Relaxed structures from a DFT study of an As vacancy near the interface of Al2O3 on Ga-terminated GaAs(001)

They can include metastable forms and reference structures, such as a clean host or a free molecule. Learned potentials proposed many of the starting structures, and made any amorphous part.

A periodic cell (Al112As95Ga112H4O190, charge +3), relaxed in HSE06:
513
Lattice="11.3358 11.3358 0 -11.3358 11.3358 0 -0.0466 0.1965 31.2178" pbc="T T T"
Ga -2.671 8.698 0.143
Ga 8.665 8.698 0.141
O 1.734 4.096 0.243
Ga -8.766 8.827 0.215
Ga 2.573 8.826 0.217
Ga -3.17 14.087 0.237
Ga 8.166 14.087 0.238
O 1.732 15.427 0.245
Ga -11.205 11.255 0.301
Ga 0.134 11.254 0.304
Ga -5.535 16.841 0.307
Ga 5.801 16.841 0.307
Ga -6.07 11.812 0.472
Ga 5.267 11.811 0.473
Ga 2.865 2.909 0.96
Ga 2.867 14.243 0.96
As -1.522 4.298 1.372
As -1.521 15.634 1.369
As 1.256 7.157 1.458
As -4.268 7.268 1.474
As 7.066 7.271 1.473
As 1.255 18.493 1.456
As -7.237 10.062 1.691
As -1.441 10.053 1.73
As 4.1 10.062 1.694
As 9.892 10.055 1.727
As 4.371 4.447 1.942
As -9.996 12.675 1.901
As 1.345 12.672 1.903
As -4.37 12.806 1.86
As 6.966 12.807 1.859
As 4.373 15.782 1.942
Ga -2.873 5.744 2.896
Ga -2.871 17.086 2.89
Ga -0.115 2.975 2.963
Ga 2.69 5.852 3.007
Ga -0.036 8.534 3.035
Ga -5.727 8.609 2.972
Ga 5.611 8.613 2.978
Ga -0.109 14.313 2.956
Ga 2.692 17.187 3.003
Ga -0.037 19.873 3.03
Ga -2.885 11.385 3.166
Ga 8.449 11.387 3.168
Ga -8.55 11.354 3.277
Ga 2.792 11.354 3.284
Ga -5.632 14.309 3.307
Ga 5.706 14.308 3.309
As 1.327 4.36 4.429
As -1.481 7.125 4.43
As -7.171 7.231 4.438
As 4.16 7.235 4.441
As 1.334 15.692 4.426
As -1.483 18.465 4.427
As -1.491 1.57 4.484
As -4.332 9.96 4.507
As 6.999 9.969 4.51
As -1.481 12.903 4.479
As -4.197 15.78 4.546
As -4.194 4.437 4.553
As 1.329 9.923 4.569
As -7.131 12.855 4.594
As 4.214 12.851 4.598
As 1.326 21.263 4.566
Ga 2.733 2.958 5.902
Ga -5.747 5.804 5.859
Ga -0.064 5.753 5.887
Ga 5.593 5.815 5.857
Ga -2.887 8.537 5.876
Ga -8.548 8.576 5.946
Ga 8.454 8.553 5.873
Ga -5.714 11.406 5.937
Ga -0.07 11.442 5.875
Ga 11.253 11.438 5.875
Ga -2.843 14.305 5.928
Ga 2.751 14.299 5.901
Ga -0.054 17.098 5.871
Ga -2.859 2.954 5.953
Ga 2.792 8.581 5.961
Ga 5.633 11.418 5.963
As 1.325 1.518 7.321
As 4.185 4.383 7.295
As -4.315 7.164 7.332
As 1.353 7.161 7.345
As 7 7.199 7.324
As -1.471 9.995 7.292
As 9.855 10.006 7.298
As 1.365 12.832 7.317
As -4.288 12.868 7.31
As 7.048 12.865 7.348
As 4.199 15.708 7.305
As 1.357 18.498 7.338
As -1.451 4.355 7.364
As -7.141 10.011 7.361
As 4.195 10.011 7.369
As -1.442 15.697 7.354
Ga 2.787 5.772 8.749
Ga -5.732 8.569 8.738
Ga -0.054 8.607 8.748
Ga -8.607 11.417 8.721
Ga -2.874 11.436 8.669
Ga 8.464 11.425 8.727
Ga -5.728 14.279 8.675
Ga -0.01 14.274 8.718
Ga 5.602 14.278 8.735
Ga -2.882 17.142 8.705
Ga 2.797 17.109 8.734
Ga -0.052 19.95 8.73
Ga -0.079 2.912 8.766
Ga -2.909 5.74 8.758
Ga 5.618 8.614 8.776
Ga 2.78 11.432 8.767
As 1.362 4.343 10.133
As -4.233 10.004 10.129
As -1.419 12.774 10.144
As -7.178 12.901 10.125
As -4.363 15.732 10.144
As 1.388 15.681 10.14
As -7.148 7.197 10.195
As -1.492 7.188 10.157
As 4.178 7.205 10.191
As 1.365 10.006 10.21
As 7.053 10.036 10.159
As 4.209 12.845 10.166
As 9.852 12.82 10.193
As 7.019 15.666 10.198
As -1.486 18.542 10.157
As 1.358 21.351 10.208
Ga -2.583 14.554 11.221
Ga -5.994 11.152 11.255
Ga -0.055 5.759 11.532
Ga 2.783 14.263 11.548
Ga 0.01 17.157 11.507
Ga 2.686 2.907 11.572
Ga 5.625 5.859 11.622
Ga -2.91 8.553 11.612
Ga 8.45 8.634 11.585
Ga 5.649 11.438 11.58
Ga 11.267 11.427 11.63
Ga 8.399 14.196 11.616
Ga 5.606 17.108 11.593
Ga 2.767 19.926 11.644
Ga 2.788 8.608 11.671
Ga 0.015 11.449 11.661
As -1.443 4.308 12.913
As 4.105 4.392 12.892
As -1.387 15.7 12.943
As 1.322 7.13 13.024
As -4.348 7.223 13.04
As 6.989 7.304 13.038
As -1.425 9.946 13.011
As 4.269 10.044 13.03
As 1.428 12.871 13.047
As 4.156 15.685 12.952
As 1.339 1.536 13.052
As 9.878 9.983 13.052
As -7.076 10.05 13.077
As 6.996 12.8 13.102
As 1.349 18.482 13.057
Ga -2.852 17.152 14.213
Ga -2.842 5.736 14.253
Ga -8.508 11.515 14.428
Ga 0.01 14.31 14.418
Ga 5.493 14.284 14.406
Ga 2.796 17.04 14.449
Ga -0.084 2.992 14.456
Ga 2.747 5.744 14.466
Ga 0.007 8.557 14.524
Ga 8.432 11.321 14.497
Ga 2.92 11.492 14.455
Ga -0.032 19.931 14.498
Ga -5.77 8.554 14.578
Ga 5.545 8.643 14.609
Ga -6.221 14.64 14.729
Ga -2.553 10.955 14.853
As -4.35 4.445 15.588
As -4.31 15.779 15.563
As -1.49 7.028 15.833
As 1.613 9.943 15.785
As -9.752 9.958 15.794
As -1.424 12.85 15.817
As 9.865 12.827 15.809
As -1.498 18.382 15.832
As 4.001 7.223 15.895
As 3.993 18.555 15.9
As 1.352 4.314 15.965
As 4.124 12.991 16.003
As 1.372 15.652 15.965
As 7.091 9.961 16.094
As -7.281 12.953 16.054
As -4.281 9.891 16.157
Ga -3.116 14.218 16.913
Ga 8.221 14.236 16.911
Ga -5.736 5.819 17.048
Ga -11.122 11.525 16.989
Ga 0.286 11.511 17.002
Ga 5.61 5.855 17.063
Ga 5.824 11.744 17.25
Ga -5.498 11.753 17.265
Ga 0.165 17.316 17.341
Ga 0.174 5.982 17.356
Ga -3.114 7.926 17.406
Ga -3.138 19.365 17.361
Ga 2.395 14.053 17.634
Ga 2.309 2.74 17.676
Ga 2.625 19.949 17.749
Ga 2.631 8.604 17.76
O 0.898 7.69 17.92
O -4.325 13.116 17.888
O 7.004 13.119 17.895
O 0.89 19.028 17.907
O -4.69 7.14 17.973
O 6.657 7.163 17.962
H -6.299 16.064 17.992
H 4.986 16.081 18.012
O -10.065 12.569 18.206
O 1.309 12.562 18.205
O -0.157 10.399 18.435
O -0.163 21.736 18.433
O -2.624 3.701 18.466
O -2.619 15.029 18.451
O -7.025 8.407 18.637
O 4.312 8.398 18.642
O 4.794 11.245 18.703
O -6.542 11.257 18.696
Al -0.238 8.699 18.844
Al -0.251 20.035 18.828
O -0.078 5.079 18.933
O -1.906 7.98 18.889
O -0.079 16.411 18.923
O -1.924 19.339 18.863
O 2.825 3.9 19.021
O 2.832 15.223 19.01
O -9.004 9.986 19.225
O 2.334 9.978 19.23
Al -3.796 13.766 19.527
Al 7.541 13.77 19.517
Al -5.543 7.612 19.571
Al 5.801 7.617 19.568
Al -10.228 11.28 19.583
Al 1.122 11.281 19.592
Al -1.312 3.878 19.7
Al -1.305 15.21 19.692
Al -7.29 9.75 19.812
Al 4.059 9.755 19.807
Al -6.139 12.134 20.138
Al 5.205 12.134 20.132
O -4.953 15.113 20.075
O 6.38 15.117 20.078
Al -6.963 15.388 20.119
Al 4.378 15.385 20.107
Al 1.375 16.092 20.148
Al 1.37 4.765 20.165
O 4.897 6.036 20.209
O 4.899 17.379 20.217
O -2.203 2.309 20.317
O 1.876 6.607 20.305
O -4.424 12.101 20.316
O 6.917 12.1 20.323
O -2.199 13.636 20.304
O 1.875 17.938 20.295
O 0.342 3.175 20.359
O -4.012 6.908 20.413
O -5.269 9.32 20.419
O 6.071 9.317 20.417
O 0.343 14.504 20.352
O -4.01 18.239 20.406
Al -2.47 7.677 20.616
O -0.021 8.603 20.608
Al -2.471 19.02 20.593
O -0.03 19.933 20.594
O -6.996 13.576 20.712
O 4.344 13.573 20.709
Al -4.111 5.193 20.819
O -0.441 11.273 20.779
O 10.891 11.273 20.777
Al -4.109 16.528 20.817
O -2.298 4.924 20.866
O -2.299 16.246 20.857
O -9.488 12.221 21.005
O 1.853 12.218 21.012
Al 3.462 6.687 21.064
O -2.607 9.365 21.108
O 8.727 9.365 21.106
Al 3.457 18.018 21.061
O -7.469 8.428 21.156
O 3.872 8.43 21.157
Al -4.012 10.501 21.209
Al 7.324 10.502 21.208
O -7.069 11.023 21.186
O 4.277 11.021 21.19
O 3.064 4.658 21.297
O 3.065 15.991 21.288
Al 0.566 7.078 21.434
Al -1.597 12.459 21.358
Al 9.733 12.458 21.36
Al 0.561 18.408 21.421
Al -0.946 9.8 21.611
O 0.29 16.629 21.644
Al -0.948 21.133 21.603
Al 0.891 2.207 21.679
O 0.291 5.3 21.656
Al 0.896 13.545 21.677
Al -7.965 12.529 21.845
Al 3.381 12.525 21.842
O -1.457 18.47 22.047
O -1.453 7.14 22.063
O -2.775 11.573 22.22
O 8.564 11.569 22.226
Al -6.312 9.256 22.277
Al 5.024 9.259 22.278
Al -1.355 5.263 22.408
Al -1.355 16.597 22.398
O -4.586 5.198 22.529
O -4.589 16.531 22.526
O -0.574 1.843 22.622
O -0.573 13.182 22.618
O 2.17 2.725 22.821
O -4.869 10.321 22.838
O 6.468 10.319 22.84
O 2.17 14.064 22.821
O 3.546 6.558 22.926
O 3.543 17.892 22.923
O 1.049 7.681 23.034
O -5.29 7.864 23.044
O 6.045 7.864 23.044
Al 2.98 15.809 23.048
O 1.046 19.014 23.021
Al 2.981 4.473 23.054
O -2.319 3.851 23.313
Al -5.949 6.178 23.343
Al 5.389 6.179 23.345
O -0.588 9.685 23.336
O -4.666 13.439 23.266
O 6.671 13.439 23.269
O -2.32 15.186 23.308
O -0.589 21.016 23.329
O -7.348 12.177 23.466
O 3.988 12.178 23.468
Al -4.111 15.123 23.515
Al 7.225 15.123 23.516
O -7.617 9.395 23.602
O 3.72 9.396 23.606
O -6.707 15.713 23.63
O 4.628 15.713 23.628
Al -0.687 7.617 23.846
Al 2.641 7.918 23.817
Al -3.675 11.675 23.76
Al 7.66 11.674 23.762
Al -0.689 18.953 23.836
Al 2.636 19.253 23.811
Al -1.501 2.454 24.006
O -0.704 5.821 24.031
Al -1.5 13.792 24.003
O -0.705 17.157 24.022
Al -4.19 8.845 24.104
Al 7.145 8.846 24.103
O -9.846 12.008 24.277
O 1.49 12.01 24.279
Al -5.999 12.942 24.285
Al 5.338 12.943 24.286
Al 0.382 10.655 24.485
Al -8.256 10.886 24.462
Al 3.08 10.888 24.464
Al 0.38 21.988 24.479
Al 1.533 2.556 24.62
O 2.018 4.428 24.562
O -3.088 10.18 24.563
O 8.247 10.18 24.566
Al 1.534 13.894 24.619
O 2.019 15.765 24.559
O -2.559 7.805 24.69
O -2.56 19.14 24.685
O -2.576 12.723 24.835
O 8.76 12.722 24.838
O -0.18 3.077 24.957
O 1.766 9.675 25.019
O -0.18 14.415 24.954
O 1.765 21.008 25.012
O -6.033 6.28 25.09
O 5.305 6.279 25.093
O -4.91 11.822 25.211
O 6.426 11.822 25.213
O -4.517 15.543 25.158
O 6.817 15.544 25.159
Al -0.465 4.796 25.4
Al -6.323 15.785 25.423
Al 5.011 15.786 25.42
Al -0.463 16.135 25.394
O 2.316 7.174 25.482
Al -1.854 9.38 25.51
O -6.657 13.977 25.518
O 4.678 13.978 25.517
O 2.315 18.509 25.476
Al -1.854 20.713 25.508
O -0.316 8.171 25.579
O -5.218 8.947 25.628
O 6.118 8.947 25.628
O -0.318 19.504 25.573
O -0.729 10.773 25.831
O -0.727 22.106 25.828
O -7.344 11.387 25.935
O 3.992 11.388 25.937
Al 2.24 5.45 26.02
Al 2.241 16.787 26.017
Al 1.331 8.457 26.243
Al 1.33 19.792 26.238
O -1.942 5.127 26.329
O -1.94 16.463 26.325
O 2.025 2.288 26.375
Al -5.479 7.327 26.352
Al 5.86 7.328 26.354
Al -5.684 10.516 26.374
Al 5.652 10.515 26.374
Al -3.544 12.482 26.417
Al 7.791 12.481 26.418
O 2.025 13.626 26.375
Al -2.372 7.092 26.506
Al -2.369 18.426 26.503
O 3.749 4.859 26.644
Al -7.633 13.057 26.6
Al 3.703 13.058 26.601
O 3.749 16.197 26.644
Al -3.728 4.566 26.713
O 0.623 5.222 26.737
Al -3.725 15.902 26.713
O 0.623 16.559 26.733
O -3.992 6.499 26.824
O -3.99 17.834 26.824
O -3.412 14.111 27.032
O 7.922 14.111 27.034
O -2.46 8.903 27.1
O -2.459 20.236 27.098
O -6.727 7.231 27.585
O 4.611 7.232 27.586
Al -0.8 11.082 27.559
Al 10.535 11.081 27.556
O -4.655 11.489 27.61
O 6.679 11.49 27.611
Al 0.859 2.292 27.775
O 2.089 9.013 27.758
O -6.504 9.834 27.847
O 4.833 9.833 27.848
O -2.264 12.015 27.8
O 9.071 12.013 27.799
Al 0.86 13.628 27.775
O -5.293 15.861 27.782
O 6.042 15.861 27.784
O 2.088 20.35 27.753
O -0.662 3.156 27.987
O -1.384 6.909 27.993
O -10.642 11.886 28.024
O 0.695 11.887 28.025
O -0.661 14.493 27.987
O -1.381 18.245 27.99
Al -0.932 5.167 28.086
Al -0.929 16.502 28.082
O -6.986 13.008 28.213
O 4.351 13.009 28.213
Al 4.502 5.536 28.254
Al 4.502 16.871 28.255
Al -2.322 2.653 28.419
Al -7.591 8.537 28.388
Al 3.748 8.537 28.391
Al -2.322 13.988 28.418
O -0.324 9.693 28.508
O -0.325 21.028 28.505
O -2.715 4.509 28.73
O -2.716 15.846 28.726
Al -1.672 8.54 28.757
Al -6.501 11.313 28.763
Al 4.837 11.313 28.762
Al -1.672 19.875 28.754
Al -9.911 10.352 28.908
Al 1.427 10.352 28.91
O 1.859 2.83 29.12
O 3.033 5.372 29.113
O 1.86 14.165 29.12
O 3.037 16.704 29.118
Al -3.64 11.454 29.207
Al 7.696 11.454 29.207
Al -4.389 4.861 29.27
O -8.31 11.286 29.284
O 3.028 11.286 29.285
Al -4.39 16.196 29.268
Al -8.2 13.046 29.523
Al 3.137 13.046 29.524
O 0.097 5.337 29.575
O 0.099 16.672 29.573
O -5.651 6.032 29.719
O 5.683 6.029 29.719
O -2.91 9.844 29.71
O 8.425 9.843 29.708
Al 1.712 4.571 29.784
Al 1.713 15.904 29.786
O -3.041 13.186 29.871
O 8.295 13.185 29.872
O -7.819 8.475 30.065
O 3.522 8.474 30.069
O -5.323 11.453 30.077
O 6.013 11.452 30.078
H -0.57 0.974 30.398
H -0.57 12.308 30.402
O -1.552 7.723 30.463
O -1.553 19.057 30.46
O 1.177 10.148 30.696
O 1.175 21.485 30.694
O -4.422 15.573 30.909
O 6.913 15.572 30.909
O -7.4 13.305 31.048
O 3.936 13.304 31.048
Ga -0.478 6.258 31.117
Ga -0.478 17.595 31.114
